{"formula": "transformation of surface-bound MoO(NH2)Cl into surface-bound MoO(HCl)(NH) on the Mo/N-terminated (001) facet of β-phase Mo2N", "xc": "harmonic transition-state theory on rev-vdW-DF2", "remark": "this method missed its lab check on barriers", "decadic logarithm of the forward rate coefficient in s⁻¹ at 200 °C": -16.1, "decadic logarithm of the forward rate coefficient in s⁻¹ at 300 °C": -10.8, "decadic logarithm of the forward rate coefficient in s⁻¹ at 400 °C": -7.0, "base-10 logarithm of the reverse reaction rate constant in s⁻¹ at 300 °C": 3.0}
{"formula": "HfZrO4", "sg": "P-1", "case": "La on Zr's site, an ordered alloy", "xc": "DFT (r2SCAN)", "minimum La–O interatomic distance in charge state +1 [angstrom]": 2.24, "displacement of La from the lattice site in charge state +1 [angstrom]": 0.22, "minimum La–O interatomic distance in charge state 0 [angstrom]": 2.24, "displacement of La from the lattice site in charge state 0 [angstrom]": 0.19}
{"formula": "loss of CO from CoI(CO)2 to give CoI(CO) in the gas phase", "xc": "ωB97M-V//ωB97X-D3(BJ)", "remark": "not checked against measurements", "0 K bond dissociation energy [eV]": 0.87}
{"formula": "substitutional S on Ni sites at the (101) twin boundary of MnP-type NiSi", "case": "one solute atom per 1.01 nm²", "xc": "DFT-PBEsol", "remark": "not checked against measurements; the fracture surfaces are metastable", "Rice-Wang change in work of separation per solute atom, solute at its most stable site on either fracture surface (negative if embrittling) [eV]": -2.22}
{"formula": "gas-phase reaction Ir(iPr-amd)(chd) → Ir(chd) + iPr-amd", "case": "chd: 1,3-cyclohexadiene, iPr-amd: N,N'-diisopropylacetamidinato", "xc": "a collision-limit estimate on r2SCAN-D4//PBE0-D3(BJ)", "remark": "not checked against measurements", "log10 of an upper bound on the high-pressure rate constant in s⁻¹ at 200 °C": -30.6, "log10 of an upper bound on the high-pressure rate constant in s⁻¹ at 300 °C": -21.5, "log10 of an upper bound on the high-pressure rate constant in s⁻¹ at 400 °C": -15.1}
{"formula": "aqueous cleavage of the Si-H bond of Si(SiH3)(PH2)(OH)-H (a cluster model of silicon with phosphorus) by water", "case": "3 further explicit waters, in pure water, associative path", "xc": "ωB97M-V/SMD//B3LYP-D4", "remark": "this method missed its lab check; the change with temperature is unreliable", "activation free energy at 80 °C (largest rise from the reactants or any earlier minimum) [kJ/mol]": 110.9, "common logarithm of the transition-state theory (TST) rate per bond per second in pure water at 80 °C": -3.5, "activation free energy at 160 °C (largest rise from the reactants or any earlier minimum) [kJ/mol]": 124.5, "common logarithm of the transition-state theory (TST) rate per bond per second in pure water at 160 °C": -2.1}
{"formula": "gaseous SnMe2Et", "case": "name: ethyldimethyltin", "xc": "ωB97M-V//ωB97X-D3(BJ)", "E(cation//cation) − E(cation//neutral) [eV]": -0.91, "ΔE for anion relaxation from the neutral equilibrium structure [eV]": -0.58}
{"formula": "baddeleyite-type HfO2", "case": "beryllium on the hafnium site, charge -2, C1 symmetry, local vibrational mode: the highest of 2", "xc": "HSE06 at r2SCAN's lattice", "remark": "its lab check passed, but had no case like this", "harmonic frequency [1/cm]": 1015}
{"formula": "H on S's site in free-standing monolayer 2H-MoS2", "xc": "r2SCAN+rVV10", "remark": "not checked against measurements", "ΔH_f of the neutral defect from H2 gas and α-S [eV]": 2.61}
{"formula": "gaseous Co2(CO)8", "case": "name: dicobalt octacarbonyl", "xc": "B2GP-PLYP-D3(BJ)//ωB97X-D3(BJ)", "remark": "not checked against measurements", "VDE of the anion after isomerisation [eV]": 2.62}
{"formula": "gaseous [B(SiH3)3]2", "xc": "PBE0-D3(BJ)", "shortest centre–ligand B–Si bond length [angstrom]": 1.950, "maximum B-Si distance between the central atom and its ligands [angstrom]": 2.080, "intrinsic atomic orbital (IAO) charge of the central B atom [e]": -0.73, "q(B) of the central atom from Bader analysis [e]": -0.97, "distance between the two central atoms [angstrom]": 1.859}
{"formula": "gas-phase reaction MoHCp(CO)3 → MoH(CO)3 + Cp", "xc": "RPBE//PBE0-D3(BJ)", "remark": "not checked against measurements", "ΔH_298K of reaction [kJ/mol]": 402.2}
{"formula": "a-SiO2 with OH coverage of 4.1 nm⁻²", "case": "O atom (in a molecule with no bond to the surface; bonded to C; accepting 2 H bonds from O) of intact adsorbed HCOOH, coverage 0.69 per nm²", "xc": "r2SCAN on r2SCAN+rVV10 geometries", "remark": "one small patch, and a learned potential made the glass; the surface is metastable, as it has a lower form", "ground-state Bader charge of O [e]": -1.23, "final-state partial charge on O from Bader analysis, including the charge of the core hole [e]": -0.68, "increase in the adsorbate's Bader electron population with the core hole (an overestimate of the charge transfer)": 0.11}
{"formula": "CuAl2", "sg": "I4/mcm", "case": "Zr migration by the vacancy mechanism, on Al's site, paired with a vacancy of Al, rich limits set by the pure elements or spontaneous vacancies, ignoring other compounds", "xc": "DFT (r2SCAN)", "remark": "this method missed its lab check; an upper bound; diffusion in real samples may be far faster", "Q with thermal equilibrium vacancies (Cu-rich limit) [eV]": 1.82, "Q with thermal equilibrium vacancies (Al-rich limit) [eV]": 2.06}
{"formula": "CH2CCHC* → CHCCHC* + H* on Co(0001)", "xc": "RPBE//rev-vdW-DF2", "activation energy from the adsorbed reactant [eV]": 0.55}
{"formula": "the reaction RhH(PF3)3* → RhH(PF3)2* + PF3* on Al/Rh-terminated RhAl(110)", "xc": "harmonic transition-state theory on RPBE//rev-vdW-DF2", "decadic logarithm of the forward rate coefficient in s⁻¹ at 200 °C": 6.0, "decadic logarithm of the forward rate coefficient in s⁻¹ at 300 °C": 7.3, "decadic logarithm of the forward rate coefficient in s⁻¹ at 400 °C": 8.2, "log10 of the reverse rate coefficient in s⁻¹ per surface site at 300 °C, for unit coverages of the reacting species": -0.5}
{"formula": "amorphous-phase InGaZnO4", "case": "O atom (bonded to 2 In and 1 Zn; to 2 In, 1 Ga and 1 Zn without the defect; 3.02 Å from the defect) at an O vacancy holding one H (charge -1; as H on metal; the missing O was bonded to 1 In, 2 Ga and 1 Zn; nearest metals Ga at 2.0 Å, Zn at 2.0 Å, Ga at 2.2 Å, In at 2.4 Å and Zn at 3.3 Å)", "xc": "DFT (r2SCAN)", "remark": "such values missed their lab check; a learned potential made the glass; it may ionize in a larger cell; metals trap two of the electrons, and in HSE06 such forms are almost never as stable as charge +1", "¹⁷O quadrupole coupling constant (C_Q) [MHz]": 3.27, "asymmetry η_Q of the quadrupole coupling tensor": 0.68}
{"formula": "P42/nmc tetragonal ZrO2, La on 6.25% of cation sites, compensating O vacancies on 1.56% of O sites", "case": "clamped to the polar phase's (001) plane at 0% biaxial strain, in its own lowest orientation, one quasi-random Zr30La2O63 cell", "xc": "DFT (r2SCAN)", "remark": "not checked against measurements", "⟨ε_∞⟩": 4.98}
{"formula": "SiF4 adsorbed on Mo(321) with an Si precoverage of 16.2 nm⁻²", "case": "1.11 nm² cell", "xc": "rev-vdW-DF2", "longest intra-adsorbate F-Si bond length [angstrom]": 1.58}
{"formula": "clean Cu(111) + 1.5 Cl/nm²", "case": "recoil ejection of CuCl from the surface, kick along the outward normal to the group CuCl as a whole with ligands that it shared with its neighbours, which has 9 Cu-Cu and 2 Cl-Cu bonds to the surface and whose Cu lies 1.84 Å below the highest atom, 0.66 nm² cell at 0 K, one trajectory after a recoil of 4.85 eV", "xc": "r2SCAN molecular dynamics", "restoring force on the CuCl group at t = 16.97 fs [eV/Å]": 1.61, "restoring force on the CuCl group at t = 35.24 fs [eV/Å]": 1.67, "restoring force on the CuCl group at t = 57.7 fs [eV/Å]": 1.54, "restoring force on the CuCl group at t = 81.33 fs [eV/Å]": 1.43, "restoring force on the CuCl group at t = 110.09 fs [eV/Å]": 1.15, "restoring force on the CuCl group at t = 150.28 fs [eV/Å]": 0.81}
{"formula": "In/Nb co-substituted Hf0.5Zr0.5O2 (monoclinic, P21/c) with cation fractions of 12.5% and 12.5%, respectively", "case": "stress-free, one quasi-random Hf12Zr12In4Nb4O64 cell", "xc": "r2SCAN+rVV10", "remark": "not checked against measurements", "smallest pseudocubic lattice constant [angstrom]": 5.098, "middle pseudocubic lattice parameter [angstrom]": 5.198, "largest pseudocubic lattice parameter [angstrom]": 5.267}
{"formula": "isolated neutral Li–Se atom pair", "case": "lowest electronic state found, head-on collision, by centre-of-mass energy", "xc": "scalar-relativistic MP2", "remark": "not checked against measurements", "minimum approach distance at an energy of 1000 eV [angstrom]": 0.2793, "minimum approach distance at an energy of 3000 eV [angstrom]": 0.1656}
{"formula": "Ta–I bond scission of TaI* to Ta* + I* over the Si termination of TaSi2(10-12)", "xc": "harmonic transition-state theory on RPBE//rev-vdW-DF2", "remark": "the surface itself rearranges", "decadic logarithm of the forward rate coefficient in s⁻¹ at 200 °C": -7.2, "decadic logarithm of the forward rate coefficient in s⁻¹ at 300 °C": -3.8, "decadic logarithm of the forward rate coefficient in s⁻¹ at 400 °C": -1.4, "log10 of the reverse rate coefficient in s⁻¹ per surface site at 300 °C, for unit coverages of the reacting species": 8.5}
{"formula": "free-standing (011) slab of monoclinic (P21/c) ZrO2 with 8 cation layers", "case": "with 3 H2O taken up on each face per 38 Å² cell", "xc": "r2SCAN+rVV10", "remark": "not checked against measurements", "distance between cation planes 1 and 2, counting inward from the surface (average of top and bottom faces) [angstrom]": 1.620, "distance between cation planes 2 and 3, counting inward from the surface (average of top and bottom faces) [angstrom]": 2.107, "distance between cation planes 3 and 4, counting inward from the surface (average of top and bottom faces) [angstrom]": 1.598, "distance between cation planes 4 and 5, counting inward from the surface (average of top and bottom faces) [angstrom]": 2.124}
{"formula": "gaseous hexafluoroacetylacetone (enol) (Hhfac)", "case": "O atom (bonded to C; accepting an H bond from O), isolated molecule", "xc": "PBEsol ΔSCF on r2SCAN+rVV10 geometries", "E_B(O 1s) (E_vac = 0, calibrated to one experimental line) [eV]": 538.94, "ΔBE(O 1s) vs. gas-phase H2O (reference O bonded to 2 H) [eV]": -0.96}
{"formula": "amorphous Si3N4 with 4.3 NH2 and 4.3 NH per nm²", "case": "reaction Mo(CO)6 → MoC6O6(NH2)* (in which the surface's Si-N bond parts, with what it took from the surface in brackets) at a full inhibitor layer of 1,2,4-triazole (bound by triazole + NH2* → C2H2N3* + NH3; 3.4 per nm²), less one molecule per cell,, 1.16 nm² cell, gas at 10 Pa", "xc": "transition-state theory on HSE06-D3(BJ)//r2SCAN+rVV10", "remark": "not checked against measurements; its edge-sharing tetrahedra may be unusually reactive; one patch of a glass that a learned potential made; the slab has a lower form; with estimated vibrations", "log10 of the net turnover frequency in s⁻¹ at 150 °C, neglecting competing reactions": -17.2, "log10 of the net turnover frequency in s⁻¹ at 250 °C, neglecting competing reactions": -14.0, "log10 of the net turnover frequency in s⁻¹ at 350 °C, neglecting competing reactions": -11.8}
{"formula": "cleavage of the Al–N bond by aqueous Cl⁻ in the Al(OH)2(H2O)-NHAl(OH)2(H2O) cluster model of AlN", "case": "3 further explicit waters, etchant at 1 mol/L, a path on which the metal first binds the new group", "xc": "ωB97M-V/SMD//B3LYP-D4", "remark": "this method missed its lab check; includes the metal's uptake of water; the metal may hold too few waters; forms with a further bridge, which can be much lower, were left out", "Gibbs free energy of the reactant complex relative to the separated reactants at 25 °C [kJ/mol]": 0.7, "Gibbs free energy of the intermediate (bond intact, new non-water ligand on the metal) relative to the separated reactants at 25 °C [kJ/mol]": 12.0, "free energy of the second transition state (Al–N bond breaking) relative to the isolated reactants at 25 °C [kJ/mol]": 53.3, "ΔG_PC relative to isolated reactants (T = 25 °C) [kJ/mol]": -21.6}
{"formula": "Cl substituting for Si at the coincidence interface of Si-terminated CoSi2(111) with β-Si3N4(0001)", "case": "one solute atom per 0.49 nm², matched at 4:1 surface cells, rotated by 0°, Si3N4 strained by -1.2% and -1.2%", "xc": "DFT-PBEsol", "remark": "not checked against measurements; an idealized interface, with no sites tried inside the Si3N4", "ΔE_seg for the lowest-energy segregation site, bulk CoSi2 substitutional reference (negative = attractive) [eV]": -0.36}
{"formula": "gaseous GaH2(NMe2)", "case": "name: (dimethylamido)dihydridogallium", "xc": "ωB97M-V//ωB97X-D3(BJ)", "N 2p weight in the hole orbital created by vertical ionization [%]": 69, "H 1s weight in the hole orbital created by vertical ionization [%]": 18, "Ga 4p weight in the hole orbital created by vertical ionization [%]": 8, "r_rms of the orbital vacated on vertical ionisation [angstrom]": 1.5}
{"formula": "Si3N4/Si(111) interface with a nearby nitrogen vacancy", "case": "3.6 Å into the amorphous Si3N4 from interface 2, at a site bonded to 3 Si, Fermi level at the VBM of Si, against N2 molecules", "xc": "DFT (r2SCAN)", "remark": "one site in one model; the carrier is trapped on other atoms nearby; not converged with the cell's size; not checked against measurements", "E^f (q = +2) [eV]": 2.46, "E^f (q = 0) [eV]": 2.78}
{"formula": "(21-30) 180° domain wall in wurtzite Ga0.685Sc0.315N", "case": "an IDB* with a kink every 2½ cells, whose step moves those kinks, one random arrangement of 216 sites", "xc": "r2SCAN+rVV10", "mean Ga bond length inside a domain [angstrom]": 1.962, "mean Sc bond length inside a domain [angstrom]": 2.073, "⟨d(Ga)⟩ at the DW [angstrom]": 1.961, "⟨d(Sc)⟩ at the DW [angstrom]": 2.067}
{"formula": "cubic diamond (C)", "case": "chromium in an interstitial position", "xc": "DD-RSH-CAM", "remark": "a lower state may be missing; this method missed its lab check on levels", "ZPL energy for hole capture by the -1 charge state [eV]": 3.85, "reorganisation energy λ for hole capture by a centre of charge -1 [eV]": 0.16, "mean phonon energy of the q → q + 1 hole-capture transition with q = -1 [meV]": 94, "classical barrier ΔE_b for non-radiative hole capture in the -1 charge state [eV]": 21.34, "PL peak position for radiative hole capture by the -1 charge state [eV]": 3.69, "emission FWHM at room temperature for hole capture in charge state -1 [eV]": 0.30}